Simulation summary

Within r²SCAN, a Ga atom (bonded to 4 O; 2.51 Å from the defect) at interstitial H (charge -1; as a hydroxyl; nearest metals Ga at 2.3 Å, Ga at 2.5 Å, In at 2.7 Å, In at 2.9 Å and Ga at 2.9 Å) in amorphous InGaZnO4 (cooled at 3 K/ps) (remark: not checked against measurements; a learned potential made the glass; it may ionize in a larger cell; metals trap two of the electrons, and in HSE06 such forms are almost never as stable as charge +1; includes a lasting rearrangement of the glass; without the cell's charged background, about 0.2 eV higher per unit of positive charge; with the core hole its sign may differ) is found to have an initial-state gallium 1s core-electron binding energy minus its mean value in the film without defects of 0.28 eV and an initial-state Ga 1s core-level shift (CLS) from the same atom's binding energy in the pristine structure of 0.03 eV.
A Ga atom (bonded to 5 O; 3.95 Å from the defect) at an O vacancy holding one H (charge -1; as H on metal; the missing O was bonded to 2 In, 1 Ga and 1 Zn; nearest metals Zn at 1.9 Å, Ga at 2.0 Å, In at 2.1 Å, In at 2.4 Å and Ga at 3.4 Å) in a-InGaZnO (In:Ga:Zn = 3:1:2) was studied in r²SCAN (remark: not checked against measurements; a learned potential made the glass; it may ionize in a larger cell; metals trap two of the electrons, and in HSE06 such forms are almost never as stable as charge +1; without the cell's charged background, about 0.2 eV higher per unit of positive charge; with the core hole its sign may differ), where its initial-state gallium 1s core-electron binding energy minus its mean value in the film without defects equals 0.41 eV and its initial-state Ga 1s core-level shift (CLS) from the same atom's binding energy in the pristine structure equals 0.03 eV.
A Ga atom (bonded to 4 O; to 5 O without the defect; 2.23 Å from the defect) at an O vacancy (charge 0; the missing O was bonded to 3 Ga; nearest metals Ga at 1.5 Å, Ga at 1.7 Å, Ga at 2.2 Å, Ga at 3.3 Å and Ga at 3.5 Å) in amorphous Ga2O3 was studied in r²SCAN (remark: not checked against measurements; a learned potential made the glass; with the core hole its sign may differ), where its initial-state gallium 1s core-electron binding energy minus its mean value in the film without defects equals 0.65 eV and its initial-state Ga 1s core-level shift (CLS) from the same atom's binding energy in the pristine structure equals 0.39 eV.
A Ga atom (bonded to 4 O; 3.61 Å from the defect) at interstitial H (charge +1; as a hydroxyl; nearest metals Ga at 2.4 Å, In at 2.7 Å, In at 2.8 Å, Ga at 2.9 Å and Zn at 3.0 Å) in amorphous In-Ga-Zn oxide (In:Ga:Zn = 2:1:1) was studied in r²SCAN (remark: not checked against measurements; a learned potential made the glass; without the cell's charged background, about 0.2 eV higher per unit of positive charge; with the core hole its sign may differ), where its initial-state gallium 1s core-electron binding energy minus its mean value in the film without defects equals 0.27 eV and its initial-state Ga 1s core-level shift (CLS) from the same atom's binding energy in the pristine structure equals 0.03 eV.
Within r²SCAN, a Ga atom (bonded to 5 O; 3.24 Å from the defect) at an O vacancy holding one H (charge -1; as H on metal; the missing O was bonded to 3 In and 1 Ga; nearest metals In at 2.0 Å, Ga at 2.1 Å, In at 2.2 Å, In at 2.4 Å and Ga at 3.2 Å) in amorphous InGaO_x (In/Ga = 1/1) (remark: not checked against measurements; a learned potential made the glass; it may ionize in a larger cell; metals trap two of the electrons, and in HSE06 such forms are almost never as stable as charge +1; without the cell's charged background, about 0.2 eV higher per unit of positive charge; with the core hole its sign may differ) is found to have an initial-state gallium 1s core-electron binding energy minus its mean value in the film without defects of 0.16 eV and an initial-state Ga 1s core-level shift (CLS) from the same atom's binding energy in the pristine structure of -0.06 eV.
A Ga atom (bonded to 5 O; to 4 O without the defect; 2.35 Å from the defect) at interstitial H (charge -1; as a hydroxyl; nearest metals Ga at 2.3 Å, In at 2.5 Å, In at 2.7 Å, In at 2.9 Å and Zn at 3.2 Å) in a-InGaZnO (In:Ga:Zn = 2:2:1) was studied in r²SCAN (remark: not checked against measurements; a learned potential made the glass; metals trap two of the electrons, and in HSE06 such forms are almost never as stable as charge +1; without the cell's charged background, about 0.2 eV higher per unit of positive charge; with the core hole its sign may differ), where its initial-state gallium 1s core-electron binding energy minus its mean value in the film without defects equals -0.01 eV and its initial-state Ga 1s core-level shift (CLS) from the same atom's binding energy in the pristine structure equals 0.06 eV.
Within r²SCAN, a Ga atom (bonded to 5 O; to 4 O without the defect; 3.20 Å from the defect) at an O vacancy (charge 0; the missing O was bonded to 1 Ga and 3 Zn; nearest metals Zn at 1.5 Å, Zn at 1.6 Å, Zn at 1.9 Å, Ga at 2.6 Å and Zn at 3.1 Å) in a-InGaZnO (In:Ga:Zn = 1:3:6) (remark: not checked against measurements; a learned potential made the glass; includes a lasting rearrangement of the glass; with the core hole its sign may differ) is found to have an initial-state gallium 1s core-electron binding energy minus its mean value in the film without defects of 0.40 eV and an initial-state Ga 1s core-level shift (CLS) from the same atom's binding energy in the pristine structure of 0.14 eV.
A Ga atom (neighbours O at 1.84, 1.85 and 1.86 Å; H at 1.61 Å; nearest metal In at 3.03 Å; 1.61 Å from the defect) at an O vacancy holding two H (charge 0; as two H on metals; the missing O was bonded to 1 In, 1 Ga and 2 Zn; nearest metals Ga at 1.9 Å, Zn at 2.1 Å, Zn at 2.1 Å, In at 2.4 Å and Zn at 3.3 Å) in a-InGaZnO (In:Ga:Zn = 2:1:3) was studied in r²SCAN (remark: not checked against measurements; a learned potential made the glass; with the core hole its sign may differ), where its initial-state gallium 1s core-electron binding energy minus its mean value in the film without defects equals 0.32 eV and its initial-state Ga 1s core-level shift (CLS) from the same atom's binding energy in the pristine structure equals 0.23 eV.